## NiAl (space group Pm-3m), Ti migration by the vacancy mechanism, on Al's site, paired with a vacancy of Al
r2SCAN results
remark: not checked against measurements
vacancy–solute binding energy, positive for attraction: 0.13 eV

## TaB2 (space group No. 191), vacancy-mediated Cu diffusion, on Ta's site, paired with a vacancy of Ta
PBEsol on r2SCAN geometries results
remark: not checked against measurements
vacancy–solute binding energy, positive for attraction: 0.10 eV

## Ta4N3 (space group No. 139), Ru–vacancy pair moving on the Ta sublattice, an ordered alloy
RPBE on r2SCAN geometries results
remark: not checked against measurements
vacancy–solute binding energy, positive for attraction: 0.37 eV

## TiN (space group No. 225), vacancy-mediated Si diffusion, on N's site, paired with a vacancy of N
optB86b-vdW on r2SCAN geometries results
remark: not checked against measurements
vacancy–solute binding energy, positive for attraction: 0.15 eV

## TiSi2 (space group Fddd), Pt migration by the vacancy mechanism, on Si's site, paired with a vacancy of Si, axes a < b < c
optB86b-vdW on r2SCAN geometries results
remark: not checked against measurements
vacancy–solute binding energy, positive for attraction: 0.91 eV

## ZrN (space group Fm-3m), Ti migration by the vacancy mechanism, on Zr's site, paired with a vacancy of Zr
optB86b-vdW on r2SCAN geometries results
remark: not checked against measurements
vacancy–solute binding energy, positive for attraction: 0.09 eV

## WSi2 (space group No. 139), vacancy-mediated Ru diffusion, on W's site, paired with a vacancy of W
optB86b-vdW on r2SCAN geometries results
remark: not checked against measurements; may not be converged with the cell's size
vacancy–solute binding energy, positive for attraction: 0.22 eV

## TiAl3 (space group No. 139), vacancy-mediated Zn diffusion, on Al's site, paired with a vacancy of Al
PBEsol on r2SCAN geometries results
remark: not checked against measurements; the host rearranges differently round the pair and the lone vacancy
vacancy–solute binding energy, positive for attraction: 0.18 eV